Calculated properties

compound, symmetry, theory, remark, result
hexagonal GeNbS2, P63/mmc, r²SCAN, -, average Ge Bader charge 0.36 e; average Nb Bader charge 1.55 e; average S Bader charge -0.96 e
hexagonal Co3Ni3Cu, P63/m, r²SCAN, -, μ_Co 2.00 Bohr magnetons; μ_Ni 0.78 Bohr magnetons; μ_Cu 0.09 Bohr magnetons
tetragonal Pt6InSb, P4/mmm, r²SCAN, -, interband ε_2 averaged over 800–2500 nm 24
orthorhombic AsTe2, Pnma, r2SCAN+rVV10, -, As 4s partial density of states at the Fermi level per eV per As atom 0.021; As 4p partial density of states at the Fermi level per eV per As atom 0.21; Te 5s partial density of states at the Fermi level per eV per Te atom 0.017; Te 5p partial density of states at the Fermi level per eV per Te atom 0.32
tetragonal Ti3MnPd4, P4/mmm, r²SCAN, -, logarithmic volume derivative of the magnetic moment 1.70; bulk modulus −V(∂P/∂V) 131 GPa
SrAgGe2O6, C2/c, HSE, -, calculated E_g (direct) 2.01 eV
HfHSeBr, R3m, r2SCAN+rVV10, -, volume per atom 18.7 Å³ per atom
hexagonal Y10Si3Sb3, P-62m, r²SCAN, -, volume per atom 26.2 Å³ per atom
orthorhombic SrCaPtAg, Amm2, r²SCAN, -, C44 20.8 GPa; C55 26.9 GPa; C66 28.1 GPa
trigonal Y3Rh2Cu, P-3m1, r²SCAN, "metallic, and in good metals electrons carry most of the heat", ratio of bulk to shear moduli (K/G) 2.54; longitudinal sound velocity 4.58 km s⁻¹; transverse speed of sound 2.33 km s⁻¹; mean acoustic wave velocity 2.61 km s⁻¹; Θ_D 285 K; amorphous limit of the lattice thermal conductivity 0.69 W/mK
tetragonal CrNi9Zn2, P4/mmm, r²SCAN, -, μ_Cr -2.34 Bohr magnetons
tetragonal Cs2IrCl2F4, I4/mmm, r2SCAN+rVV10, -, magnitude of e²qQ/h at the Cl site 42.4 MHz; highest nuclear quadrupole resonance frequency of chlorine 21.2 MHz; main component V_zz of the EFG tensor at F 15.8 ×10²¹ V/m²; η of the EFG at F 0.54